DFT results

At the r²SCAN+SOC level, Hf3Ti2S5Se5 (Cm) (remark: doubtful: the gap is so narrow that the bands may be crossed or inverted) shows a theoretical direct band gap of 0.124 eV. According to HSE06, Zn4Pb3Se3Te4 (R3m) (lattice parameters set to Zn4Hg3Se3Te4 values) has a theoretical direct band gap of 1.296 eV.